Calculated properties

When V5Al4 (I4/mmm) is calculated with MVS, the electronic density of states near the Fermi level (within about 0.2 eV) is 0.541 states/eV per atom.
When CaLu2TiP4 (P2/m) is calculated with GGA-PBEsol, the electronic density of states near the Fermi level (within about 0.2 eV) is 0.191 states/eV per atom.
We ran WC on GaPd (Pm-3m) and found that its electronic density of states near the Fermi level (within about 0.2 eV) is 0.328 states/eV per atom and its mean magnitude of the group velocity on the Fermi surface is 8.883 10⁵ m/s.
We ran vdW-DF3-opt1 on MgPd3 (Pmmn) and found that its electronic density of states near the Fermi level (within about 0.2 eV) is 0.752 states/eV per atom.